First-principles data

According to r²SCAN with HSE06 band edges, the N$_{\mathrm{O}}$ defect in scandium indium oxide (ScInO$_{3}$) in R$\bar{3}$ (remark: further charges may be stable) has an unpaired electron count at charge +3 of 0.00, an unpaired electron count at charge 0 of 1 and an unpaired electron count at charge -1 of 0.00.
According to r²SCAN+rVV10 with HSE06 band edges, the F$_{\mathrm{I}}$ defect in scandium triiodide in R$\bar{3}$ (at the allowed chemical potentials that minimize its formation energy) has a defect formation energy E^f for a mid-gap Fermi level of 0.51 eV.
According to hybrid DFT (HSE06), the N$_{\mathrm{i}}$ defect in aluminum nitride in P4$_{2}$/mnm has a charge-state transition level (2+/+) referenced to the VBM of 0.30 eV, a charge-state transition level (2+/+) under the CBM of 4.91 eV, a charge-state transition level (+/0) referenced to the VBM of 1.55 eV, a charge-state transition level (+/0) under the CBM of 3.66 eV, a charge-state transition level (0/-) referenced to the VBM of 2.23 eV and a charge-state transition level (0/-) under the CBM of 2.97 eV.
At the hybrid DFT (HSE06) level, the (01$\bar{1}$2) facet of copper cobalt oxide (CuCoO$_{3}$) in R$\bar{3}$ (top layer 2 O, then CuCo, from the bulk band edges) shows an E$_{vac}$ − E$_{CBM}$ of 4.76 eV.
At the DFT (r2SCAN) level, the (100) facet of Ni$_{3}$Sn$_{4}$ intermetallic in C2/m (top layer a half-occupied layer of Ni, then Sn) shows a work function φ of 4.34 eV.
According to DFT (r2SCAN), a V$_{\mathrm{O}}$-Y$_{\mathrm{Zr}}$ pair in monoclinic zirconium oxide has a lowest energy found relative to the nearest-neighbour configuration for defects 3.61 Å apart in charge state +1 of 0.24 eV, a lowest energy found relative to the nearest-neighbour configuration for defects 3.75 Å apart in charge state +1 of 0.37 eV, a lowest energy found relative to the nearest-neighbour configuration for defects 3.96 Å apart in charge state +1 of 0.29 eV, a lowest energy found relative to the nearest-neighbour configuration for defects 4.31 Å apart in charge state +1 of 0.37 eV, a lowest energy found relative to the nearest-neighbour configuration for defects 4.57 Å apart in charge state +1 of 0.33 eV and a lowest energy found relative to the nearest-neighbour configuration for defects 4.81 Å apart in charge state +1 of 0.31 eV.
According to DFT (r2SCAN), a Si$_{\mathrm{Hf}}$-In$_{\mathrm{Hf}}$ pair in baddeleyite-type hafnium dioxide has a binding energy for (In$_{\mathrm{Hf}}$-Si$_{\mathrm{Hf}}$)$^{×}$ from In$_{\mathrm{Hf}}$′ + Si$_{\mathrm{Hf}}^{•}$ (> 0 is attractive) of 0.71 eV and a binding energy for (In$_{\mathrm{Hf}}$-Si$_{\mathrm{Hf}}$)′ from In$_{\mathrm{Hf}}$′ + Si$_{\mathrm{Hf}}^{×}$ (> 0 is attractive) of 0.34 eV.
At the hybrid DFT (HSE06) level, the As$_{\mathrm{i}}$ defect in CaAl2Si2-type BaMg$_{2}$As$_{2}$ (remark: further charges may be stable) shows a charge-state transition level (3+/2+) referenced to the VBM of 0.33 eV, a charge-state transition level (3+/2+) under the CBM of 1.34 eV, a charge-state transition level (2+/+) referenced to the VBM of 0.42 eV, a charge-state transition level (2+/+) under the CBM of 1.25 eV, a charge-state transition level (+/0) referenced to the VBM of 0.99 eV and a charge-state transition level (+/0) under the CBM of 0.68 eV.
According to r²SCAN with HSE06 band edges, the Si$_{\mathrm{Zr}}$ defect in ZrSi$_{2}$O$_{6}$ in C2/c (remark: further charges may be stable) has a free-to-bound emission linewidth at 300 K (electron capture in charge state +1) of 0.90 eV.
According to DFT (r2SCAN), zirconium oxysulfide in P2$_{1}$3 has a minimum zirconium–oxygen bond distance d$_{min}$ of 2.09 Å and a minimum zirconium–sulfur bond distance d$_{min}$ of 2.59 Å.
According to DFT (r2SCAN), a Si$_{\mathrm{B}}$-Si$_{\mathrm{B}}$ pair in zinc-blende boron nitride has a binding energy for (Si$_{\mathrm{B}}$-Si$_{\mathrm{B}}$)$^{••}$ from Si$_{\mathrm{B}}^{•}$ + Si$_{\mathrm{B}}^{•}$ (> 0 is attractive) of -0.86 eV, a binding energy for (Si$_{\mathrm{B}}$-Si$_{\mathrm{B}}$)$^{•}$ from Si$_{\mathrm{B}}^{×}$ + Si$_{\mathrm{B}}^{•}$ (> 0 is attractive) of 0.83 eV and a binding energy for (Si$_{\mathrm{B}}$-Si$_{\mathrm{B}}$)$^{×}$ from Si$_{\mathrm{B}}$′ + Si$_{\mathrm{B}}^{•}$ (> 0 is attractive) of 2.14 eV.
According to r²SCAN with HSE06 band edges, the V$_{\mathrm{O}}$ defect in bismuth tantalum oxide (Bi$_{3}$TaO$_{7}$) in P$\bar{1}$ (2i, frac. coords. 0.47 0.38 0.69, growth conditions minimizing the defect's E$_{form}$) has a formation energy (charge +2, Fermi level at VBM) of -3.09 eV, a formation energy (charge +1, Fermi level at VBM) of -0.61 eV, a formation energy (charge 0, Fermi level at VBM) of 1.44 eV, a formation energy (charge -1, Fermi level at VBM) of 4.24 eV and a formation energy (charge -2, Fermi level at VBM) of 7.04 eV.
In the lab, ZrNI (FeOCl type, Pmmn) shows a density of 5.31 g/cm³ (X-ray density, X-ray powder diffraction). According to r²SCAN+rVV10, zirconium nitride iodide in R$\bar{3}$m has an energy above the convex hull of 13 meV per atom, a cohesive energy of the solid of 5.73 eV per atom, a density of 6.10 g/cm3 and an E$_{form}$ (SOC) of -1.645 eV per atom.
At the DFT (r2SCAN) level, the (011) facet of BaCuScSeS$_{2}$ in Cmcm (top layer Cu, then SeS) shows a surface energy per unit area of 0.55 J m-2.
At the DFT (r2SCAN) level, the (10-11) surface of Ca2PdAl3 in P63/mmc (ending in Al over Pd) shows a work function φ of 3.66 eV.
According to DFT (r2SCAN), the (100) facet of lead zirconium oxide in Amm2 (top layer a half-occupied layer of PbO, then ZrO$_{2}$) has a shift of the outer O atoms toward the vacuum, relative to the slab midplane of -0.04 Å and a shift of the outer Pb atoms toward the vacuum, relative to the slab midplane of -0.16 Å.